First-principles data

wurtzite gallium(III) nitride, iron at an interstitial site, charge +3, spin 5/2, about C3v symmetry, nucleus: Ga with 4 N at 1.93 to 2.02 Å, 4.21 Å from the atom with the most spin, mean of 3 alike; HSE06; ⁶⁹Ga quadrupole coupling constant: 23.2 MHz; EFG asymmetry parameter η: 0.13; integrated spin magnetization in the atom's Voronoi volume: 0.005 electrons; Np↑ − Np↓ in the atom's PAW sphere: 0.004 electrons; atomic d spin population ρd (PAW sphere): 0.001 electrons
gaseous Ru(MeCp)(NH2)⁺, doublet, cation of: amido(methylcyclopentadienyl)ruthenium; ωB97X-D3(BJ); Hirshfeld charge q(Ru): 0.60 e; sum of Hirshfeld atomic charges over the MeCp ligand: 0.39 e; Hirshfeld group charge q(NH2) of the amido ligand: 0.00 e; integrated spin density on the Ru atom (Hirshfeld partitioning): 0.80; Hirshfeld spin population on the MeCp ligand: 0.04; sum of Hirshfeld atomic spin populations over the amido ligand: 0.16
an extra Mg atom in amorphous TiO2, charge +2, mean over cells; PBEsol on r²SCAN geometries (remark: not checked against measurements; a learned potential made the glass); overall barrier to travel 10 Å from the most stable position: 2.16 eV
isolated neutral Cd–Lu atom pair, lowest state found, referenced to the free atoms; scalar-relativistic LDA (remark: not checked against measurements); pair potential V(r) at r = 0.4 Å: 7641.9 eV; pair potential V(r) at r = 0.45 Å: 5279.9 eV; pair potential V(r) at r = 0.5 Å: 3711.5 eV; pair potential V(r) at r = 0.6 Å: 1984.3 eV; pair potential V(r) at r = 0.7 Å: 1129.9 eV; pair potential V(r) at r = 0.8 Å: 658.5 eV
monoclinic gallia, gallium-site zirconium, q = +1 defect on the Ga(oct) site, excl. free-carrier scattering, directional avg.; r²SCAN + T-matrix and Boltzmann transport (remark: this method missed its lab check on dopants that give free carriers; the defect's scattering is probably a little low); defect concentration at which κ_latt(300 K) is 10% below its defect-free value: 6.2e+19 cm⁻³
monoclinic zirconium oxide, Si_{i} migration, path: the lowest for long-range travel within one plane, charge +4; PBEsol (remark: not checked against measurements); migration barrier: 2.17 eV; volume of migration, defined as +∂Em/∂p: -7.1 Å³; dE_m/dε for in-plane biaxial strain, (001) plane (ε > 0 in tension): -74 meV/%; slope of the hopping barrier versus tensile strain for uniaxial loading along [100]: 135 meV/%
gas-phase dissociation HfCl(OMe) → HfCl + OCH3; PBE0-D3(BJ)//ωB97X-D3(BJ) (remark: not checked against measurements; the spin-orbit correction may lower a closed shell slightly too much); bond dissociation energy D_0: 5.15 eV
polar orthorhombic (Pca21) ZrO2 with Ti on 12.5% of the cation sites, stress-free, one quasi-random Zr28Ti4O64 cell; HSE06 (remark: not checked against measurements); theoretical band gap (counting any defect levels): 4.84 eV
PO* dissociation to O* and P* on the Si-terminated Mo3Si(110) surface; optB88-vdW//rev-vdW-DF2 (remark: the same calculation in rev-vdW-DF2 missed its lab check; the saddle has no imaginary mode on a rigid slab); forward barrier Ea,fwd, referenced to the adsorbed reactant: 0.18 eV
aluminium nitride (P63mc, no. 186), wurtzite phase, under uniaxial tensile stress in the [2-1-10] direction; r²SCAN; lowest normal-mode frequency of a small supercell at tensile strain ε = 15% (centre-of-mass translations omitted, negative for an unstable mode): 5.49 THz
diamond cubic Si (Fd-3m), Mo on Si's site, neutral, 2 unpaired electrons, 1e20 defects/cm³; HSE06 (partly with r²SCAN force constants) + T-matrix and Boltzmann transport (remark: the same calculation in r2SCAN missed its lab check; leaves out scattering by the defect's spin or reorientation; from a small supercell, whose images affect the defect strongly); defect contribution to the mean phonon scattering rate at 1 THz: 0.35 ns⁻¹; defect contribution to the mean phonon scattering rate at 1.5 THz: 2.8 ns⁻¹; defect contribution to the mean phonon scattering rate at 2 THz: 33 ns⁻¹; defect contribution to the mean phonon scattering rate at 3 THz: 78 ns⁻¹; defect contribution to the mean phonon scattering rate at 4 THz: 150 ns⁻¹; defect contribution to the mean phonon scattering rate at 6 THz: 120 ns⁻¹
4H-SiC(0001), with one OH on each top Si atom, reaction O-H* + Hf(NMe2)4 → O-Hf(NMe2)3* + HNMe2 (first ligand exchange), 0.98 nm² simulation cell; r²SCAN+rVV10 (remark: on the hexagonally stacked one of this polytype's two terraces); ZPE(TS) − ZPE(adsorbed state): -0.07 eV; ZPE(TS) − ZPE(separated reactants): -0.06 eV; zero-point vibrational contribution to ΔE_ads in the pre-reaction state: 0.01 eV
the gas-phase reaction NiCl2(AsH3) → NiCl2 + AsH3; a collision-limit estimate on ωB97M(2)//PBE0-D3(BJ) (remark: not checked against measurements); common logarithm of an upper bound on the high-pressure-limit rate constant in s⁻¹ at 200 °C: 7.7; common logarithm of an upper bound on the high-pressure-limit rate constant in s⁻¹ at 300 °C: 9.0; common logarithm of an upper bound on the high-pressure-limit rate constant in s⁻¹ at 400 °C: 9.9
rhodium aluminide(111) slab (Pm-3m, no. 221), outer planes as cut: Al/Rh/Al/Rh at depths of 0.0/0.9/1.7/2.6 Å; rev-vdW-DF2 (remark: not checked against measurements); surface energy γ (at mid-range chemical potentials): 2.21 J m⁻²; surface energy γ (Al-poor limit): 2.69 J m⁻²; surface energy γ (Al-rich limit): 1.73 J m⁻²
Ag_Si in CsCl-type RuSi(110) (Ru/Si termination, site depth 2.1 Å); rev-vdW-DF2; Ag height above the topmost atoms of the clean surface: -2.11 angstrom; distance of Ag from the ideal lattice position: 0.01 angstrom; distance from the silver atom to its nearest ruthenium neighbor: 2.58 angstrom; distance from the silver atom to its nearest silicon neighbor: 2.90 angstrom; Bader charge on Ag: -0.04 e; maximum host-atom displacement: 0.15 angstrom
reaction Al(N(CH3)2)2(Me-amd)* → Al(N(CH3)2)2* + Me-amd* on Al-terminated θ-CuAl2(001), Me-amd: N,N'-dimethylacetamidinate; harmonic transition-state theory on optB88-vdW//rev-vdW-DF2 (remark: the same calculation in rev-vdW-DF2 missed its lab check on barriers); log10 k_fwd (s⁻¹) at 200 °C: 7.2; log10 k_fwd (s⁻¹) at 300 °C: 8.6; log10 k_fwd (s⁻¹) at 400 °C: 9.6; log₁₀(k_−1/s⁻¹), reverse step, per site with θ = 1 for each reacting adsorbate, T = 300 °C: 4.3; log10 γ at 300 °C, γ = reaction probability per gas-surface collision: 0.0